iridium monosilicide (Pnma), structure type MnP, lattice parameters b < a < c, [100] tensile test under uniaxial stress conditions / r2SCAN / transverse strain ε_[010] under an applied tensile strain of 6.2%: -4.2 % / transverse strain ε_[010] under an applied tensile strain of 7.5%: -7.1 %
gallium nitride, nearest-neighbor As_N–F_N pair, N↑ − N↓ equivalent to 0 μB at q = +2 and 1 μB at q = +1, higher-lying local minimum at q = +2 / DD-r2SCAN (remark: one charge is never the lowest (negative U)) / ΔQ in the one-dimensional configuration coordinate diagram (+2/+1): 4.45 amu^½ Å / ΔR_max between charge states +2 and +1: 0.62 Å
hydrogenated amorphous silicon-carbon alloy (a-SiC:H) with 42 at.% H (model composition Si40C44H60), reaction Si-CH3 + CH3OH → Si-OCH3 + CH4 of one molecule with one Si-CH3 bond, a single bond of length 1.85 Å selected for low TS energy, target Si bound to 4 C, departing C bound to 3 H plus 1 Si at 105°, 111° and 116° from the bond / r2SCAN+rVV10 (remark: barely checked against measurements; the glass is a bond-switching model; probably about 0.2 eV too low, to judge by coupled cluster on molecules) / ETS (vs. free gas + empty glass): 1.60 eV / Ea (from the molecule's lowest state next to the bond): 1.50 eV
Ni solute atom at the Σ3 (112) symmetric tilt grain boundary about [1-10] in fcc Rh, substitutional at the most compressed Rh site, one solute per 0.71 nm² / r2SCAN (remark: this method missed its lab check) / segregation energy relative to a substitutional site in bulk Rh (negative = favorable segregation): -0.01 eV
reaction Co(iPr-amd)2(g) + Si2H6(g) → CoSi2(s) + 2 HiPr-amd(g) + 2 H2(g), HiPr-amd: N,N'-diisopropylacetamidine, iPr-amd: N,N'-diisopropylacetamidinate / r2SCAN+rVV10//rev-vdW-DF2 (remark: this method missed its lab check, putting depositions too far uphill) / electronic contribution to the reaction energy: -3.12 eV / free energy change of the reaction at 200 °C, 1 bar of each gas: -4.23 eV / free energy change of the reaction at 300 °C, 1 bar of each gas: -4.47 eV / free energy change of the reaction at 400 °C, 1 bar of each gas: -4.72 eV
gaseous VEt3(OH), name: triethyl(hydroxo)vanadium / binary-encounter-Bethe (BEB) theory on Hartree-Fock orbitals with an ωB97M-V threshold (remark: not checked against measurements) / Maxwellian electron-impact ionization rate coefficient at Te = 2 eV: 5.3e-16 m³/s / Maxwellian electron-impact ionization rate coefficient at Te = 3 eV: 4e-15 m³/s / Maxwellian electron-impact ionization rate coefficient at Te = 5 eV: 2.6e-14 m³/s / Maxwellian electron-impact ionization rate coefficient at Te = 10 eV: 1.4e-13 m³/s
an O vacancy with added H near the interface of amorphous HfO2 on amorphous SiO2, 2.7 Å into the amorphous HfO2 from interface 1 / HSE06 (remark: one site in one model; the passivant doesn't stay bonded at the defect; this method missed its lab check) / Fermi contact coupling of 177Hf at the atom carrying the most spin, charge state +2: 160.9 MHz
amorphous In-Ga-Zn oxide (In:Ga:Zn = 1:2:1), O atom (of a hydroxyl; neighbours Ga at 1.88 Å (which has 4 O), Zn at 2.07 Å (4 O); H at 0.969 Å; 0.97 Å from the defect) at interstitial H (charge -1; as a hydroxyl; nearest metals Ga at 2.4 Å, Zn at 2.6 Å, In at 3.0 Å, Ga at 3.1 Å and Ga at 3.5 Å) / r2SCAN (remark: such values missed their lab check; a learned potential made the glass; it may ionize in a larger cell; metals trap two of the electrons, and in HSE06 such forms are almost never as stable as charge +1; the sign means little, as η is near 1) / C_Q (e²qQ/h) of ¹⁷O: -6.81 MHz / EFG asymmetry parameter η: 0.87